formula; space group; system; functional; remark; result
o-HfO2; Pca21; diffusion of interstitial He, path: the lowest for long-range travel along one line, charge 0; DFT-r2SCAN; "a rival form or path lies close; not checked against measurements"; "Em(ΔV/V0 = -1.5%, hydrostatic strain) 1.524 eV; Em(ΔV/V0 = +1.5%, hydrostatic strain) 1.339 eV; migration barrier Em (ε_biaxial = -2%, (001) plane) 1.752 eV; migration barrier Em (ε_biaxial = +2%, (001) plane) 1.067 eV; activation energy for migration with uniaxial stress along [100] giving -1% strain 1.512 eV; activation energy for migration with uniaxial stress along [100] giving +1% strain 1.362 eV"
zinc-blende SiC; -; diffusion of interstitial Zn, path: the lowest for long-range travel, charge +2; DFT-r2SCAN; not checked against measurements; "Em(ΔV/V0 = -1.5%, hydrostatic strain) 1.858 eV; Em(ΔV/V0 = +1.5%, hydrostatic strain) 1.805 eV; diffusion barrier with -2% equibiaxial strain applied in the (001) plane (most favourable orientation) 1.868 eV; diffusion barrier with +2% equibiaxial strain applied in the (001) plane (most favourable orientation) 1.771 eV; diffusion barrier for the most favourable orientation under uniaxial [110] loading, strain -1% 1.799 eV; diffusion barrier for the most favourable orientation under uniaxial [110] loading, strain +1% 1.778 eV"